HSE06 run on Pt2Cu5Ni [I4/mmm], -1% biaxial strain parallel to (100) finished: cell volume per atom = 12.5 Å³ per atom
HSE06 run on ZrPtCuAl [F-43m] finished: cell volume per atom = 15.9 Å³ per atom